DFT results

crystal	symmetry	theory	result
rhombohedral Ag<sub>3</sub>ZnO<sub>4</sub>	R-3m, rhombohedral	r2SCAN+rVV10	bulk modulus B 64 GPa
trigonal Tl<sub>2</sub>SrTe<sub>2</sub>	P-3m1, trigonal	hybrid DFT (HSE06)	calculated VBM–CBM gap 1.31 eV